Calculated properties

Formula	Space group	System	Method	Result
Zn4SeS3	P-43m	vanadium (V, which isn't a vacancy) on Zn's site, an ordered alloy	r²SCAN	Bader charge of the V atom in charge state +1 1.52 e; Bader charge of the V atom in charge state 0 1.30 e
zincblende Ge$_{0.5}$Si$_{0.5}$	-	vanadium substituting for Si	r²SCAN	Bader charge of the V atom in charge state -1 1.00 e